DFT results

BaSnTeO6 (#163) by r²SCAN + spin-orbit coupling => valence spin splitting 0.00 meV, valence spin splitting coefficient α 0.00 eV Å, conduction spin splitting 0.00 meV, conduction spin splitting coefficient α 0.00 eV Å